When a neutral Te-on-S antisite in HfSTe (space group P-6m2) (24-atom cell) is calculated with optB88-vdW, the DOS within ~0.4 eV of E$_{F}$ is 0.482 states/eV per atom.
We ran r2SCAN+D3(BJ) on a sheet of SnF4 (space group I4/mmm) (4 layers) and found that its VBM depth below vacuum is 11.30 eV.
When a free-standing 2D crystal of NbSnS$_{4}$ (space group No. 12) (1L) is calculated with GGA-PBE, the work function Φ is 5.78 eV.
When the (11-20) surface of InGaSb2 (space group P3m1) (8.9 Å film) is calculated with PBE+D3(BJ), the EA is 3.60 eV.